Calculated properties

Formula & Symmetry & Functional & Result \\
\hline
Y2CrAlC & P4/mmm & r2SCAN meta-GGA & Fermi-level density of states 0.34 per eV per atom \\
Li2SrPbCl6 & R3 & r2SCAN+rVV10 & E_above_hull 47 meV/atom; cohesion energy 3.74 eV/atom; density ρ 3.66 g/cm3; DFT+SOC formation energy -2.090 eV/atom \\